DFT results

Task: estimate the r²SCAN ΔSCF on r²SCAN+rVV10 geometries result for an F atom (bonded to 3 Mo of the surface) of the adsorbed product of the step WF6 → WF5* + F* on bare Mo(110) (coverage 0.89 per nm²) (remark: its lab check passed, but had no case like this; the product may have lower forms).
Answer: F 1s core-electron binding energy (CEBE) from E_F on a scale anchored to one measured line 684.66 eV

Task: estimate the HSE06 result for Sb on Si's site next to interstitial N in diamond cubic Si (space group Fd-3m) (net spin 1 μB at charge +1 and 0 μB at charge 0) (remark: other motions may carry the capture; such barriers missed their lab check, and real ones can be far lower).
Answer: electron capture barrier from Marcus theory (initial charge state +1) 0.05 eV